First-principles data

With DFT (PBE), we obtain for zirconium chromium boride (Zr2CrB2) (No. 127) (+1% biaxial strain in the (001) plane) (remark: not the ground state) a net spin moment of 0.19 μB per atom.

With GFN1-xTB (tight binding), we obtain for trititanium pentaoxide (No. 12) (+0.5% biaxial strain in the (100) plane) a DOS near E_F (about ±0.4 eV) of 0.872 states/eV per atom, a strain energy of 0.564 meV atom⁻¹ and an average in-plane stress (tensile positive) of 1.050 GPa.